Task: estimate the r2SCAN result for MgHg5Cd2 (space group Amm2) (ISPIN = 1).
Answer: ΔHf -0.02 eV per atom

Task: estimate the r2SCAN result for Sr2LaAlO5 (space group Pna21).
Answer: ΔHf -3.33 eV per atom

Task: estimate the r2SCAN result for MoBe3B2 (space group P6/mmm).
Answer: ΔHf -0.04 eV per atom

Q: What does r2SCAN+rVV10 give for LuGe2Si (space group Cmcm)?
A: The ΔHf is -0.41 eV per atom.

Task: estimate the r2SCAN+rVV10 result for Zr2NbIn (space group P4/mmm).
Answer: ΔHf -0.23 eV per atom

Q: What does PBEsol give for (H3O)LiSO4 (space group R3)?
A: The ΔHf is -1.47 eV per atom.

Q: What does r2SCAN+rVV10 give for K3Co(OH)6 (space group R-3c)?
A: The ΔHf is -1.38 eV per atom.

Task: estimate the PBEsol result for PbZrS3 (space group Pnma).
Answer: ΔHf -1.14 eV per atom

Task: estimate the HSE06 result for Nb2Pt2GaAl (space group P-4m2).
Answer: ΔHf -0.80 eV per atom

Task: estimate the r2SCAN result for L21 ScCo2Sn.
Answer: ΔHf -0.36 eV per atom

Task: estimate the r2SCAN+rVV10 result for NiPdSb2 (space group P-3m1).
Answer: ΔHf -0.35 eV per atom

Q: What does r2SCAN give for ScCo2Be3 (space group P6/mmm)?
A: The ΔHf is -0.22 eV per atom.

Task: estimate the r2SCAN result for K3IrCl6 (space group R-3).
Answer: ΔHf -1.63 eV per atom
In the lab, K3IrCl6 (phase not stated) shows a formation enthalpy of -374 kcal/mol (single crystal).

Task: estimate the r2SCAN result for SrPt6P2 (space group Pa-3).
Answer: ΔHf -0.75 eV per atom

Task: estimate the r2SCAN result for Sr4Ti5P2O9 (space group P4/mbm) (ISPIN = 1).
Answer: ΔHf -2.90 eV per atom

Task: estimate the r2SCAN result for SrMg4Si (space group Cmcm).
Answer: ΔHf -0.19 eV per atom